MACE-MPA-0 (machine-learned potential) gives the (100) surface of Ba2ScO4 (space group I4/mmm) (4.1 Å film) an E_surf of 0.59 J m-2. HISS gives Rb2TiCl4Br2(100) surface (space group I4/mmm) (10.7 Å thick film) an E_vac − E_CBM of 4.31 eV. DFT (PBEsol) gives the neutral C vacancy (V_{C}) in Ti3NbC2N2 (space group Cmmm) (32-atom supercell, elemental reference states) a formation enthalpy of 0.53 eV. DFT (r2SCAN) gives Sr2PdO4(010) surface (space group Pbam) (14.6 Å thick film) a VBM depth below vacuum of 3.95 eV. AM05 predicts that ordered RbKZnSi0.5Ge0.5 (space group Amm2) has an atomic volume of 32.3 Å³ per atom. DFT-LDA predicts that neutral antisite Ni on the Pt sublattice (Ni_{Pt}) in PtNi5Al6 (space group P4/mmm) (48-atom supercell) has a density of states within about 0.4 eV of the Fermi energy of 0.416 states/eV per atom. DFT (r2SCAN) predicts that the neutral Ba vacancy (V_{Ba}) (next to 4 Pd and 8 Sn) in Ba2PdSn3 (space group Fmmm) (24-atom supercell, elemental reference states) has a formation enthalpy of 3.66 eV. hybrid DFT (HSE06) predicts that the (100) surface of Cd2HgTe3 (space group Imm2) (9.2 Å film) has a theoretical E_gap of 1.83 eV. optB86b-vdW predicts that B-site Cl (Cl_{B}) in Pt2B (space group P63/mmc) (1 of 8 replaced) has a density of states within about 0.4 eV of the Fermi energy of 0.445 states/eV per atom. hybrid DFT (HSE06) predicts that Cr2C(11-20) surface (space group R-3m) (5.5 Å thick film) has an electron work function of 4.10 eV. PBEsol+D3(BJ) gives Ag3AsS4 (space group Pmn21) a theoretical largest spacing between adjacent energy levels near the Fermi level of 0.720 eV and a theoretical E_gap (HOMO-LUMO) of 0.427 eV. HSE12s gives NiNbGe2(101) surface (space group P4/nmm) (10.1 Å thick film) a theoretical E_gap of 0.00 eV. BLYP gives Co-site Ir (Ir_{Co}) in TiCo4Pt (space group F-43m) (1 of 16 replaced) (remark: doubtful) a density of states within about 0.4 eV of the Fermi energy of 1.317 states/eV per atom, a spin polarisation near the Fermi level of -60.52 %, a total spin magnetic moment of the cell of 21.16 μB and a maximum local spin moment of 1.497 μB. r2SCAN+SOC gives Cd-site In (In_{Cd}) (site 2 of 2) in ordered Mg0.4Cd0.6S (space group R-3m) (1 of 9 replaced) an energy of substitution of 0.54 eV. DFT (PBEsol) gives MgCd4S2Te3 (space group R3m) a min. optical phonon freq. at Γ (imag. as negative) of 22.17 cm^-1. DFT (PBEsol) gives vanadium-site Zn (Zn_{V}) in MgVO3 (space group Cmcm) (Zn doping level: 25%) a total spin magnetic moment of the cell of 1 μB and a maximum local spin moment of 0.526 μB.